## cubic TiN (space group Fm$\bar{3}$m), phosphorus trapped by the nitrogen vacancy, nearest neighbors of P: 6 Ti
RPBE on rescaled r2SCAN geometries results
remark: not checked against measurements; the small cell strains the interstitial, raising its energy
binding energy of interstitial phosphorus to the vacancy excluding ZPE (positive for attraction): 6.24 eV
zero-point-corrected vacancy binding energy E$_{bind}$ of interstitial P (ZPE from r2SCAN, positive when binding is favorable): 6.24 eV

## TaN (space group P-62m), P trapped at a vacancy of Ta, the lowest of the inequivalent Ta sites, P next to 3 N
r2SCAN+rVV10 on rescaled r2SCAN geometries results
remark: not checked against measurements; the small cell strains the interstitial, raising its energy; includes the vacancy's move to another kind of site
binding energy of interstitial phosphorus to the vacancy excluding ZPE (positive for attraction): 3.87 eV
zero-point-corrected vacancy binding energy E$_{bind}$ of interstitial P (ZPE from r2SCAN, positive when binding is favorable): 3.89 eV